Simulation summary

A Zn-for-Al substitution (ZnAl) in Hf4NiAl [I422, No. 97] (substitution level 1/4) was studied in r2SCAN, where its substitution energy E_sub equals 0.40 eV. Within PET-OMat-S (machine-learned potential), a Na-for-Zr substitution (NaZr) in CrB-type ZrAl (substitution level 1/12) is found to have a substitution energy E_sub of 2.21 eV. Within HSE06, a Rh-for-Ti substitution (RhTi) in β-Ba2TiO4 (substitution level 1/4) is found to have a substitution energy E_sub of 9.29 eV. Within LAK, a Cd-for-Na substitution (CdNa) in RbNaS [P4/nmm, No. 129] (substitution level 1/8) (remark: doubtful: it includes the strain energy of another functional's geometry) is found to have a substitution energy E_sub of 2.28 eV. Within SevenNet-0 (machine-learned potential), a Li-for-Ge substitution (LiGe) in Ca2SnGeSe4 [P2/m, No. 10] (substitution level 1/4) is found to have a substitution energy E_sub of -1.98 eV. Within PET-OMAD-S+D3(BJ) (machine-learned potential), a Rh-for-Sb substitution (RhSb) (3-fold site) in Sb2AsS2 [C2/m, No. 12] (substitution level 1/12) is found to have a substitution energy E_sub of 0.78 eV. An Al-for-Zn substitution (AlZn) in ZnNi2Se4 [I4_1/amd, No. 141] (substitution level 1/4) was studied in HSE06 (remark: doubtful: it includes the strain energy of another functional's geometry), where its substitution energy E_sub equals -0.42 eV. Within LDA, a B-for-N substitution (BN) in pyrite-type GeN2 [Pa-3, No. 205] (substitution level 1/16) (remark: doubtful: it includes the strain energy of another functional's geometry) is found to have a substitution energy E_sub of 2.51 eV. Within HSE06, a C-for-N substitution (CN) in Zr3SnN [Cmcm, No. 63] (substitution level 1/6) is found to have a substitution energy E_sub of 1.42 eV. A Ga-for-Ge substitution (GaGe) in Ni2Ge [P6_3/mmc, No. 194] (substitution level 1/12) was studied in optB88-vdW (remark: doubtful: it includes the strain energy of another functional's geometry), where its substitution energy E_sub equals -0.55 eV. Within vdW-DF3-opt2, an Al-for-Ge substitution (AlGe) (site 3 of 3) in Ca2TaPt3Ge4 [C222, No. 21] (substitution level 1/12) is found to have a substitution energy E_sub of 0.64 eV. An In-for-Al substitution (InAl) (site 2 of 7) in WAl4 [Cm, No. 8] (substitution level 1/24) was studied in r2SCAN, where its substitution energy E_sub equals 1.06 eV. Within r2SCAN+D4, a Cl-for-O substitution (ClO) (5-fold site) in NaLiCO3 [P-62m, No. 189] (substitution level 1/18) is found to have a substitution energy E_sub of 3.68 eV. Within r2SCAN+rVV10, Sb substituting for Bi in BiAlO3 [P4mm] (1 in 8) is found to have a substitution energy E_sub of 0.30 eV. A Fe-for-Cu substitution (FeCu) in wurtz-stannite Cu2CdSiS4 (substitution level 1/8) was studied in PBEsol, where its substitution energy E_sub equals 1.11 eV. Within PBEsol, a Se-for-O substitution (SeO) (site 2 of 2) in ScAlO3 perovskite [Pnma, No. 62] (substitution level 1/24) (remark: doubtful: the cell isn't fully relaxed) is found to have a substitution energy E_sub of 7.39 eV. A Sr-for-Ca substitution (SrCa) in RbCaH3 [Pm-3m, No. 221] (substitution level 1/8) was studied in vdW-DF3-opt1, where its substitution energy E_sub equals 0.41 eV. A Hg-for-Ga substitution (HgGa) in Fe2NiGa [I4/mmm, No. 139] (substitution level 1/9) was studied in mBEEF (remark: doubtful: it includes the strain energy of another functional's geometry), where its substitution energy E_sub equals 1.89 eV. An Al-for-Ga substitution (AlGa) in La3Ga4Cl [I4/mcm, No. 140] (substitution level 1/16) was studied in AM05 (remark: doubtful: it includes the strain energy of another functional's geometry), where its substitution energy E_sub equals 0.47 eV. Within SevenNet-0 (machine-learned potential), a C-for-O substitution (CO) in rhombohedral double perovskite Ba2BiTaO6 (substitution level 1/18) is found to have a substitution energy E_sub of 6.89 eV. Ca substituting for Sn in Cu2ZnSnSe4 [I-42m] (1 in 4) was studied in PBEsol, where its substitution energy E_sub equals -1.49 eV. Cu substituting for Pb in PbZrO3 [Imma] (1 in 8) was studied in PBEsol, where its substitution energy E_sub equals 3.52 eV. A Zn-for-Al substitution (ZnAl) in Sr3Ga2Al2 [C2/m, No. 12] (substitution level 1/8) was studied in PET-MAD-S 1.6 (machine-learned potential), where its substitution energy E_sub equals 0.10 eV. Within PBEsol, Cd substituting for Zn (14-fold site) in Cu4Zn8Sn [C2/m] (1 in 16) is found to have a substitution energy E_sub of 0.23 eV. A Zr-for-Ga substitution (ZrGa) in wolframite-type GaTaO4 (substitution level 1/4) was studied in r2SCAN, where its substitution energy E_sub equals -2.78 eV. Cd substituting for Ga in Zr5Co2Ga [I4/mcm] (1 in 4) was studied in LDA (remark: doubtful: it includes the strain energy of another functional's geometry), where its substitution energy E_sub equals 1.32 eV. A Zr-for-Nb substitution (ZrNb) in Sc2NbSi2 [P4/mbm, No. 127] (substitution level 1/6) was studied in PET-OMat-S (machine-learned potential), where its substitution energy E_sub equals -0.12 eV. A Zn-for-Ga substitution (ZnGa) (next to 1 Ga and 3 Te) in a sheet of ordered GaTe0.5S0.5 (substitution level 1/18) was studied in MS-PBEl (remark: doubtful: it includes the strain energy of another functional's geometry), where its substitution energy E_sub equals 0.55 eV. Within HSE06, Fe substituting for Si (site 2 of 4) in Sn4Si4C5Ge3 [P1] (1 in 8) (remark: doubtful: it includes the strain energy of another functional's geometry) is found to have a substitution energy E_sub of 0.85 eV. Within mBEEF, Ti substituting for Zr in Zr2Si [I4/mcm] (1 in 16) (remark: doubtful: it includes the strain energy of another functional's geometry) is found to have a substitution energy E_sub of 0.44 eV. A Cl-for-S substitution (ClS) (site 3 of 3) in ZrPtS3Se [P3m1, No. 156] (substitution level 1/12) was studied in MACE-MPA-0+D3(BJ) (machine-learned potential), where its substitution energy E_sub equals -0.54 eV. Within r2SCAN, a Cd-for-Al substitution (CdAl) in ZrRuAl [P31m, No. 157] (substitution level 1/9) is found to have a substitution energy E_sub of 1.43 eV.